Calculated properties

formula & space group & theory & result \\
\hline
RbLiZrF6 & P-31c, #163 & r2SCAN & volume 17.1 Å³ per atom \\
LaCeO2I2 & P4mm & r2SCAN+rVV10 & electron mass (in the ab plane) 1.9 m_e \\